Simulation summary

amorphous HfO2 with 6.7 OH per nm², reaction [C4H9S]* + GaMe3 → Me* + [C4H9S]GaMe2 (GaMe3 = trimethylgallium) at a full inhibitor layer of butanethiol (bound by BuSH + OH* → C4H9S* + H2O; 3.3 per nm²), 1.19 nm² cell, gas at 10 Pa by transition-state theory on ωB97M-V//r2SCAN+rVV10 (remark: not checked against measurements; from a constrained structure, not a true saddle; one patch of a glass that a learned potential made; the products lie above the transition state; with estimated vibrations) => log10 of the net rate per site in s⁻¹, ignoring competing reactions (150 °C) -4.7, log10 of the net rate per site in s⁻¹, ignoring competing reactions (250 °C) -4.3, log10 of the net rate per site in s⁻¹, ignoring competing reactions (350 °C) -4.0
bare TiN(100), reaction Mn(EtCp)2 → Mn(EtCp)* + EtCp* (Mn(EtCp)2 = bis(ethylcyclopentadienyl)manganese), 1.16 nm² cell, gas at 10 Pa by transition-state theory on r2SCAN+rVV10 (remark: this method missed its lab check on sticking probabilities; a higher saddle may lie on the way; a lower path may exist; a structure isn't fully relaxed; crowded by its periodic images) => log10 of the reverse rate constant in s⁻¹ (250 °C) 5.0
amorphous SiO2 with 4.1 OH per nm², reaction O-H* + Ru(tmm)(CO)3 → O-Ru(CO)3(tmm·H)* (Ru(tmm)(CO)3 = tricarbonyl(trimethylenemethane)ruthenium) at a full inhibitor layer of benzoic acid (bound by PhCOOH + OH* → C7H5O2* + H2O; 3.4 per nm²), 1.45 nm² cell, gas at 10 Pa by transition-state theory on HSE06-D3(BJ)//r2SCAN+rVV10 (remark: not checked against measurements; from a constrained structure, not a true saddle; one patch of a glass that a learned potential made; other bonds change too; the slab has a lower form; with estimated vibrations) => log10 of the rate constant of the reaction from the adsorbed state in s⁻¹ (250 °C) -20.4
bare Ru(10-10), reaction Ru(EtCp)2 → C14H17Ru* + H* (by C-H scission; Ru(EtCp)2 = bis(ethylcyclopentadienyl)ruthenium), 0.92 nm² cell, gas at 10 Pa by transition-state theory on r2SCAN+rVV10 (remark: this method missed its lab check on sticking probabilities; crowded by its periodic images; its electronic state is in doubt; r2SCAN+rVV10's magnetism here may be an artefact) => log10 of the reverse rate constant in s⁻¹ (250 °C) 6.4, log10 of the reaction probability per collision (250 °C) 0.0